Compound	Space group	Theory	Remark	Formation energy per atom [eV/atom]
HfTa2Pt2S10	C2/m	DFT-r2SCAN	doubtful: it includes the strain energy of another functional's geometry	-0.98
Sc3Zn	I4/mmm	DFT-HSE06	doubtful: it relaxed to a cell whose proportions differ from the given one's by over 8%	-0.06
LiBa4AuC2O10	I-42m	r2SCAN+D3(BJ)	doubtful: it includes the strain energy of another functional's geometry	-2.33
ordered GaP0.8As0.2	#160	SevenNet-0 (machine-learned potential)	-	-0.41
Zr3Mn2Pd	#123	DFT-PBEsol	-	-0.30
Li2AgSn	#225	PET-MAD-S 1.6 (machine-learned potential)	-	-0.30
Nb5Ir	#65	r2SCAN+SOC	-	-0.28
Li2GeSiS4	Fmm2	DFT-PBEsol	-	-0.85
ordered AlP0.5As0.5	#166	DFT-r2SCAN	-	-0.32
MoSi	P213	DFT-PBEsol	-	-0.43
GaAlPSb	#115	DFT (LDA)	doubtful: it includes the strain energy of another functional's geometry	-0.25
CaNi2As2	#139	MS-B86bl	doubtful: it includes the strain energy of another functional's geometry	-0.67
LuIn6GaN8	#156	DFT-r2SCAN	-	-0.34
YHfInGa	#216	r2SCAN+D3(BJ)	-	-0.33
Ta5Mo2	#166	DFT-HSE06	-	-0.14
LaMg2Si2	#139	SCAN+rVV10	-	-0.51
InSbS2	#123	DFT (LDA)	-	-0.37
SrMgCu2Cd2	#164	DFT-HSE06	-	-0.14
TaRuGe	P-6m2	DFT-HSE06	-	-0.49
ordered Hf0.5Zr0.5N	#164	DFT-r2SCAN	-	-1.89
CaSb2HfO6	#146	DFT-PBEsol	-	-2.30
CaLaIn4	#44	r2SCAN+D3(BJ)-ATM	-	-0.60
Mg2ZrRh4Ge	#123	DFT-PBEsol	-	-0.71
Al3InGa2As2P4	#5	SCAN	doubtful: it includes the strain energy of another functional's geometry	-0.53